crystal; space group; theory; result
MoV2F8; C2/m; r2SCAN+U; "elastic constant (C11) 144 GPa; elastic constant (C12) 42.7 GPa; elastic constant (C13) 44.4 GPa; elastic constant (C22) 197 GPa; elastic constant (C23) 42.1 GPa; elastic constant (C33) 151 GPa"
CrTl2S3; C2/c; r2SCAN+rVV10; "electron mass (at 4° from c) 0.84 m_e; electron mass (along b) 3.1 m_e; electron mass (at 4° from the normal to the bc plane) 6.7 m_e"
ordered Ba0.4Sr0.6Nb2O6; P1; r2SCAN; "mean Bader basin volume (Ba) 23.4 Å³; mean Bader basin volume (Sr) 16.1 Å³; mean Bader basin volume (Nb) 9.1 Å³; mean Bader basin volume (O) 14.4 Å³"
AlNi2La2; P4/mbm; r2SCAN; "interband ε2 (0.5 eV) 79; interband ε2 (0.75 eV) 59; interband ε2 (1 eV) 37; interband ε2 (1.25 eV) 29; interband ε2 (1.5 eV) 26; interband ε2 (2 eV) 21"